Simulation summary

## Cs4Sb3AsP2 (Cm)
PBE results
hole effective mass (harmonic mean over directions): 0.544 m0
E_mix (ref. Cs4Sb3P3 and Cs4Sb3As3, both Cm): 16.83 meV/atom